Formula  Symmetry  expt.  Functional  PBEsol high-frequency dielectric constant
potassium iron oxide (KFe$_3$O$_5$)  No. 155  -  PBEsol, on the structure from r2SCAN+U  14.09
KN$_3$ (potassium azide)  No. 123  KN3 (I4/mcm): electronic permittivity 2.3  PBEsol, on the structure from r2SCAN+rVV10  2.5
KCdAu$_3$C$_6$N$_6$  No. 5  -  PBEsol, on the structure from r2SCAN  3.39
cesium palladium fluoride (Cs$_2$PdF$_4$)  No. 136  -  PBEsol, on the structure from r2SCAN+rVV10  2.42
Cu2Ti2O5  C2/m  -  PBEsol, on the structure from HSE06  7.77
Ra(N$_3$)$_2$ (radium azide)  No. 12  -  PBEsol, on the structure from r2SCAN  2.9
Gd$_3$NCl$_6$  No. 2  -  PBEsol, on the structure from r2SCAN+rVV10  4.13
HgPt(CN)2  Pmn21  -  PBEsol, on the structure from r2SCAN+rVV10  7.71
Na$_2$SiN$_2$  No. 72  -  PBEsol, on the structure from HSE06  3.7
CsLiLu2Se4  R-3m  -  PBEsol, on the structure from r2SCAN+rVV10  6.5
ZnV$_2$O$_6$ (zinc metavanadate)  No. 2  -  PBEsol, on the structure from r2SCAN  2.71
CoPS (cobalt phosphosulfide)  No. 29  -  PBEsol, on the structure from r2SCAN+rVV10  20.43